Simulation summary

HSE06 run on LiAlH4 [I41/a], (001) surface, 5.2 Å film finished: calculated band-gap energy = 5.49 eV
MS1 run on orthorhombic SrPd2Bi (010) [Pna2_1], 9.7 Å thick finished: calculated band-gap energy = 0.00 eV
HSE06 run on Zr4FeAg, (110) film, about 9 Å thick, with Ta for the outermost Zr finished: calculated band-gap energy = 0.00 eV
HSE06 run on monoclinic Na2LaSbS4 [P2/m] finished: calculated band-gap energy = 1.89 eV